Simulation summary

Within MACE-MPA-0 (machine-learned potential), Sc4GeTe3 (Pm-3m, #221) is found to have a shear modulus (Hill average) of 37.92 GPa, a Young's modulus (Hill average) of 94.40 GPa, an elastic constant C11 of 150.6 GPa, an elastic constant C12 of 17.17 GPa, an elastic constant C44 of 25.49 GPa and a Poisson's ratio (Hill average) of 0.245. LaNiSnSi (Cmcm, #63) was studied in r²SCAN, where its longest distance from Si to its first shell of neighbours equals 2.383 Å. Within HSE06+D3, C24H15F6O8SbS8 (P-1, #2) is found to have a calculated band gap of 0.35 eV. Within HSE, CuAl2S3I (Cm, #8) (+3% strain applied along the [100] axis) is found to have a lattice constant a of 13.12 Å, a lattice constant b of 3.732 Å, a lattice constant c of 6.714 Å, a density of 3.501 g/cm³, a mean distance to the nearest neighbour of 2.312 Å and a shortest distance from I to its first shell of neighbours of 2.515 Å. Within rMS-RPBEl, W5Ta (P4/mmm, #123) is found to have a density of states within about 0.2 eV of the Fermi level of 0.394 states/eV per atom. Within BEEF-vdW, Pb3Zn2S2Te3 (Imm2, #44) is found to have a formation energy of -0.36 eV per atom. Ta2In3 (P4/m, #83) was studied in r²SCAN, where its density equals 11.79 g/cm³, its mean distance to the nearest neighbour equals 2.883 Å, its lattice constant a equals 6.615 Å, its lattice constant c equals 4.547 Å and its mean distance from the Ta site to its 12 nearest neighbours equals 3.042 Å. Within LDA, TaPd3Si5 (Imm2, #44) (cell parameters taken from TaNi3Si5) is found to have a density of states within about 0.2 eV of the Fermi level of 0.500 states/eV per atom. Within r²SCAN, Nb3Se (Pm-3n, #223) is found to have a density of 8.753 g/cm³, a mean distance to the nearest neighbour of 2.645 Å, a lattice constant a of 5.139 Å and a mean distance from the Se site to its 12 nearest neighbours of 2.873 Å. Mg3SnSeTe3 (R3m, #160) was studied in HSE, where its calculated smallest direct gap equals 1.538 eV. Within MACE-MPA-0 (machine-learned potential), YPd5Al4 (P4/mmm, #123) (-1.5% strain applied along the [100] axis) is found to have an energy relative to the unstrained cell of 0.698 meV/atom and a uniaxial stress, positive in tension of -0.963 GPa. Within HSE, ZrGeO4 (P4/nbm, #125) (ε_biax = +1% in the (001) plane) is found to have a calculated smallest direct gap of 5.358 eV, an energy relative to the unstrained cell of 2.894 meV/atom and a mean in-plane stress, positive in tension of 4.460 GPa. Sc2TiO (P6_3/mmc, #194) was studied in BEEF-vdW, where its volume equals 16.1 Å³ per atom. Nb4CoPt3Si4 (Pm, #6) was studied in MS-PBEl (remark: doubtful: it includes the strain energy of another functional's geometry), where its formation energy equals -0.81 eV per atom. Nb8V (I4/mmm, #139) (-1.6% strain applied along the [001] axis) was studied in PET-MAD-S 1.6 (machine-learned potential), where its volume equals 17.6 Å³ per atom. LaFeO3 (R-3c) (spins parallel) was studied in GGA-PBEsol, where its lattice constant a equals 5.442 Å, its lattice constant c equals 13.09 Å, its density equals 7.204 g/cm³ and its mean distance to the nearest neighbour equals 2.035 Å. In the lab, LaFeO3 (perovskite, Pnma) shows a density of 6.631 g/cm³ (from unit-cell volume). Within GGA-PBEsol, ScRhGaAl4 (P4/mmm, #123) is found to have a density of states within about 0.2 eV of the Fermi level of 0.282 states/eV per atom, a shear modulus (Hill average) of 67.29 GPa, a Young's modulus (Hill average) of 166.9 GPa, an elastic constant C11 of 217.6 GPa, an elastic constant C12 of 37.74 GPa and an elastic constant C13 of 63.02 GPa. Ag7Pb3 (C2/m) was studied in GGA-PBEsol, where its density of states within about 0.2 eV of the Fermi level equals 0.320 states/eV per atom, its shear modulus (Hill average) equals 15.30 GPa, its Young's modulus (Hill average) equals 43.15 GPa, its Poisson's ratio (Hill average) equals 0.410, its longitudinal speed of sound in a polycrystal equals 2.961 km/s and its transverse speed of sound in a polycrystal equals 1.157 km/s. Sn3PbO8 (Pm) was studied in LDA, where its onset of strong absorption (10 per μm) equals 2.295 eV, its reflectance at 589 nm equals 19.77 %, its refractive index at 589 nm equals 2.531, its extinction coefficient at 589 nm equals 0.390, its refractive index at 193 nm equals 2.187 and its extinction coefficient at 193 nm equals 0.556. Ni2TaAl (P4/mmm, #123) was studied in GGA-PBEsol, where its calculated band gap equals 0.00 eV. In experiments on Ni2TaAl (Heusler, Fm-3m), the band gap is 0 eV (a metal, no gap). Within r²SCAN, V5MoSi2 (P-4m2, #115) is found to have a calculated band gap of 0.00 eV. Pb3Cl2Br4 (P-3m1, #164) (cell parameters taken from Sn3Cl2Br4) was studied in HSE12s, where its calculated band gap equals 3.49 eV. HfPt4Se7Te3 (P3m1, #156) (cell parameters taken from HfSn4Se7Te3) was studied in HSE, where its calculated band gap equals 0.00 eV. Na2CO3 (P6_3/mmc, #194) (ε_biax = -1.5% in the (0001) plane) was studied in HSE, where its strain normal to the (0001) plane equals 1.593 %.